First-principles data

Mg2HfPbO6 [Amm2] by DFT-LDA → theoretical direct gap Eg,dir 1.176 eV